Simulation summary

DFT (PBEsol) gives Cu4P2BrCl [I-4] an electronic DOS in a window of about ±0.2 eV centered on the Fermi energy of 0.405 states/eV per atom.
HSE06 hybrid DFT gives CsNa2TaSe3O [Cm] (at 3 GPa) a cell parameter a of 8.872 angstrom, a lattice parameter b of 10.03 angstrom, a unit-cell edge length c of 5.697 angstrom, a D_calc of 4.913 g/cm3, an avg. NN distance rNN of 2.331 angstrom and a minimum first-shell coordination distance d_min of O of 1.780 angstrom.
r2SCAN meta-GGA gives MgCd3Te4 [P21/m] a D_calc of 6.436 g/cm3, an avg. NN distance rNN of 2.915 angstrom, a cell parameter a of 7.437 angstrom, a lattice parameter b of 4.283 angstrom, a unit-cell edge length c of 14.33 angstrom and a β angle of the conventional unit cell of 99.69 degrees.
BEEF-vdW gives tetragonal Ga2 Ta1 Zn1 [P4/mmm] a lowest zone-center optical phonon frequency (negative if imaginary) of 112.8 cm^-1.
HSE06+D3 predicts that triclinic Bi1 I4 Te2 [P1̄] has a D_calc of 5.173 g/cm3, an avg. NN distance rNN of 2.937 angstrom, a cell parameter a of 7.870 angstrom, a lattice parameter b of 8.283 angstrom, a unit-cell edge length c of 9.906 angstrom and a mean first-shell distance at the I site of 3.083 angstrom.
r2SCAN meta-GGA predicts that NiVO4 [P2/c] (at 4.5 GPa) has a computed band-gap energy of 0.0 eV.
MS1 gives tetragonal Cr1 Fe3 Ta4 [I4/mmm] (I4/mmm site ordering, fraction of unlike pairs = 50%) an electronic DOS in a window of about ±0.4 eV centered on the Fermi energy of 0.558 states/eV per atom, a spin polarization around the Fermi energy of 45.23 % and a maximum local spin moment of 1.388 μ_B.
DFT-LDA predicts that tetragonal Al2 Ir1 Mn2 Pt1 Rh2 [P4̄m2] (remark: doubtful: it includes the strain energy of another functional's geometry) has an enthalpy of formation of -0.6 eV per atom.
DFT (PBEsol) predicts that rhombohedral Mg1 Pb3 S3 Se1 [R3m] ((0001) plane strained biaxially by +4.5%, remaining dimensions unchanged) has a median optical transition energy of 3.040 eV, a strain energy of 37.16 meV/atom and an average in-plane stress (tensile positive) of 5.035 GPa.
DFT (PBEsol) gives MnFeZrGe2 [I-4m2] (+3% biaxial strain in the (110) plane) a perpendicular strain ε⊥ along the (110) normal of -1.915 %.
HSE06 hybrid DFT predicts that CaLaAg2Pb2 [P-3m1] (on the lattice of CaLaCu2Pb2) has an electronic DOS in a window of about ±0.2 eV centered on the Fermi energy of 0.324 states/eV per atom.
r2SCAN meta-GGA predicts that orthorhombic Nb2 Pd1 [Fmmm] has an electronic DOS in a window of about ±0.2 eV centered on the Fermi energy of 0.688 states/eV per atom, a ⟨vF⟩ of 5.094 10⁵ m/s, a GH of 65.93 GPa, a Hill-averaged Young's modulus of 177.6 GPa, a Poisson's ratio from the Hill-averaged bulk and shear moduli of 0.347 and a longitudinal acoustic velocity (polycrystalline average) of 5.397 km/s.
SevenNet-0 (machine-learned potential) gives LaMgBi2 [I4/mmm] a lowest zone-center optical phonon frequency (negative if imaginary) of 32.72 cm^-1.
DFT (PBEsol) predicts that Au2CuIn4 [R-3m] has a lowest zone-center optical phonon frequency (negative if imaginary) of 49.14 cm^-1.
rVV10 gives rhombohedral C₄H₆N₄O₄ [R3̄] (under an applied pressure of 2 GPa) a lowest zone-center optical phonon frequency (negative if imaginary) of 52.55 cm^-1.
N12 gives trigonal Mo3 Se2 Te6 Ti1 [P3m1] an electronic DOS in a window of about ±0.4 eV centered on the Fermi energy of 0.345 states/eV per atom.